DFT results

amorphous InGaZnO4 with 6.9 OH per nm², O atom (in C3H8AlO2; bonded to H and Al) of the adsorbed product of the step O-AlMe(OiPr)* + H2O → O-Al(OH)(OiPr)* + CH4 (earlier: AlMe2(OiPr) monomer binds at O-H and loses Me as CH4), coverage 0.86 per nm²
functional: r2SCAN ΔSCF on r2SCAN+rVV10 geometries
remark: not checked against measurements; one small patch, and a learned potential made the glass; the surface is metastable, as it has a lower form; the product may have lower forms
O 1s binding energy shift relative to O bonded to 2 H in gas-phase H₂O: -3.30 eV
initial-state contribution to the O 1s core-level shift relative to O bonded to 2 H in gas-phase H₂O: -1.15 eV
O 1s BE shift due to final-state effects, referenced to O with 2 bonded H neighbors in H₂O vapor: -2.15 eV

α-cristobalite SiO2(101) with 4.9 single silanols per nm², O atom (in a molecule with no bond to the surface; bonded to C; accepting 2 H bonds from O) of intact adsorbed tBuCOOH, coverage 0.61 per nm²
functional: r2SCAN ΔSCF on r2SCAN+rVV10 geometries
remark: not checked against measurements
core-level O 1s binding-energy shift (relative to O bonded to C in gaseous tBuCOOH): 0.17 eV
initial-state part of the O 1s shift (relative to O bonded to C in gaseous tBuCOOH): 1.09 eV
final-state (screening) part of the O 1s shift (relative to O bonded to C in gaseous tBuCOOH): -0.92 eV